Calculated properties

* Al₈Te₂Se₃S₃ (Cm), 2D form, 2 monolayers: vdW-DF-C09 (remark: doubtful) ionization potential 5.14 eV
* manganese(II) sulfide (Fm3̄m), (0 0 1) surface plane, t_film = 12.4 Å: PBEsol (remark: not the ground state) computed E_gap 0.00 eV
* Ruddlesden–Popper Ti₂Sr₃O₇, Fe atom occupying a Ti lattice site (FeTi), 1 out of 4: vdW-DF-C09 net spin magnetic moment per cell 2 μ_B
* ordered Cd₀.₅Zn₀.₅Cl₂ (P2/m), 2D form, 3 monolayers: PBE0@PBE electron affinity (EA) 3.24 eV